Simulation summary

1. CH2OH on Ru(10-15) with 1.2 dmpd nm⁻² preadsorbed, 1.69 nm² cell, dmpd: 2,4-dimethylpentadienyl: rev-vdW-DF2 (remark: this method missed its lab check on clean surfaces; the clean surface's cell may differ in width) ΔΔE_ads vs. clean surface (positive = weaker binding) 0.16 eV
2. NH2NH adsorbed on Mo(110) precovered with 2.3 (EtCp) per nm², 1.75 nm² cell: r2SCAN+rVV10//rev-vdW-DF2 (remark: the same calculation in rev-vdW-DF2 missed its lab check on clean surfaces; the clean surface's cell may differ in width) ΔΔE_ads vs. clean surface (positive = weaker binding) 0.71 eV